Calculated properties

r2SCAN meta-GGA gives tetragonal Sr7Al2Cr2Ti4Si2O17 in I4/mmm a density of 4.79 g/cm³, an energy above competing phases of 82 meV/atom, a cohesive energy of 5.92 eV/atom and a states at Fermi level of 0.02 per eV per atom. r2SCAN meta-GGA gives tetragonal Sr2ScCrAsO3 in P4/nmm a largest atomic moment of 3.11 μB, a magnetisation of 0.00 T, a size of the spin polarisation at Fermi level of 0.00 % and a lead of parallel spins over the best other order of -198 meV per magnetic atom. r2SCAN meta-GGA predicts that BaMgSn2Se6 in P-31m has a magnetic moment of 0.00 μB/atom. r²SCAN+rVV10 gives LaAl3Te6 in P2/c a density of 4.96 g/cm³, an energy above competing phases of 6 meV/atom and a cohesive energy of 3.91 eV/atom.